Calculations on BaLaZnIn3 [P3m1] with r²SCAN+SOC yield a DOS within ~0.4 eV of EF of 0.373 states/eV per atom.
Calculations on ZnTiF6 [R-3] with r²SCAN (remark: doubtful: two programs disagree under PBEsol) yield a lattice thermal conductivity at 300 K, averaged over x, y and z of 3.631 W/(m K), a κL perpendicular to c at 300 K of 3.259 W/(m K), a κL,c(300 K) of 4.376 W/(m K) and a direction-averaged lattice contribution to the thermal conductivity at 300 K with every element isotopically pure of 3.641 W/(m K).